Formula & Space group & System & Theory & Energy of formation [eV/atom] & observed \\
\hline
wurtzite MgS & P63mc & - & DFT-HSE06 & -1.58 & MgS (Fm-3m): formation enthalpy = -84.39 kcal/mol (298 K) \\
TiNbGa2 & I4/mmm & - & DFT-r2SCAN & -0.45 & - \\
Rh2Ga & Pnma & - & DFT-PBE & -0.44 & - \\
FeBe2H6 & P-31m & spin polarisation off & DFT-r2SCAN & 0.23 & - \\
Hf3NiRh2As3 & P3m1 & - & DFT-r2SCAN & -0.91 & - \\
Fe2Ga7N9 & P31m & - & r2SCAN+rVV10 & -0.56 & - \\
C3O3N3Cl3 & R-3c & - & r2SCAN+D4 & -0.30 & - \\
MnGeTe2 & P4/nmm & - & r2SCAN+rVV10 & -0.27 & - \\
YMoO4 & I4_1/a & - & DFT-r2SCAN & -2.91 & - \\
Rb3SbO2Cl4 & P4/mbm & - & r2SCAN+rVV10 & -1.85 & - \\
K3CuC4 & Pbam & - & DFT-r2SCAN & 0.22 & - \\
CaLaAs & I4/mmm & - & r2SCAN+rVV10 & -1.16 & - \\
RbBePO4 & Pna2_1 & - & PBE0 & -2.60 & - \\
LiPt3O4 & Pm-3n & - & DFT-r2SCAN & -0.90 & - \\
HeNiF3 & Fm-3m & - & r2SCAN+U & -1.40 & - \\
GdNi4Si & Cmmm & - & DFT-r2SCAN & -0.56 & - \\
Fe2OF3 & Amm2 & - & r2SCAN+U & -2.30 & - \\
LaAsTe & I4/mmm & - & DFT-PBE & -1.23 & - \\
BaZnGe2Se6 & P1 & - & r2SCAN+rVV10 & -0.87 & - \\
CrVF5 & C2/c & - & r2SCAN+U & -2.97 & - \\
SrOsO4 & Pc & - & DFT-r2SCAN & -1.85 & - \\
Li6B7C5 & P-62m & - & DFT-PBE & -0.29 & - \\
CsSiCl3 & R3m & - & r2SCAN+rVV10 & -1.52 & - \\
CsLiSO4 & F-43m & - & r2SCAN0 & -2.09 & - \\